NaCuInGaTe$_4$ (I$\bar{4}$, No. 82)
functional: DFT-PBEsol
hole mass (harmonic mean over directions): 0.154 m_e
shear modulus (Hill average): 10.54 GPa
Young's modulus (Hill average): 28.95 GPa
elastic constant C11: 50.38 GPa
elastic constant C12: 33.29 GPa

ordered Mg$_{0.8}$Cd$_{0.2}$O (I4/m, No. 87)
functional: DFT (r2SCAN)
remark: doubtful
hole mass (harmonic mean over directions): 1.583 m_e

Rb$_2$Mg$_3$GeP$_4$ (C222, No. 21)
functional: DFT (r2SCAN)
remark: doubtful
hole mass (harmonic mean over directions): 1.011 m_e

PoGa$_2$S$_4$ (I4/m, No. 87)
functional: DFT-PBEsol
hole mass (harmonic mean over directions): 0.753 m_e
shear modulus (Hill average): 20.26 GPa
Young's modulus (Hill average): 45.87 GPa
elastic constant C11: 51.24 GPa
elastic constant C12: -11.95 GPa

Ga5N3O3 (Pmm2)
functional: r2SCAN+D3(BJ)
remark: doubtful
hole mass (harmonic mean over directions): 2.512 m_e

Na$_2$K$_2$SSe (P4mm, No. 99)
functional: DFT-PBEsol
remark: doubtful: two programs disagree under PBEsol
hole mass (harmonic mean over directions): 1.815 m_e

Li$_2$AuInCl$_6$ (R3, No. 146)
functional: DFT (r2SCAN)
hole mass (harmonic mean over directions): 1.845 m_e

Fr$_2$CsHF$_2$ (C2/m, No. 12)
functional: r2SCAN+D3(BJ)-ATM
hole mass (harmonic mean over directions): 8.347 m_e

ordered MgAs$_{0.5}$P$_{3.5}$ (P1, No. 1)
functional: DFT (r2SCAN)
hole mass (harmonic mean over directions): 0.381 m_e
highest zone-centre vibration of the computed cell: 480.5 cm⁻¹
energy of mixing from MgP4 and MgAs4 in the P21/c structure: 10.63 meV/atom

HfSn2PtS8 (C2/m)
functional: DFT-PBEsol
remark: doubtful
hole mass (harmonic mean over directions): 0.924 m_e

BiSbO$_4$ (P1, No. 1)
functional: DFT-PBEsol
remark: doubtful: two programs disagree under PBEsol
hole mass (harmonic mean over directions): 3.397 m_e

BaSrAu4O4 (I-4m2)
functional: DFT (LDA)
hole mass (harmonic mean over directions): 0.279 m_e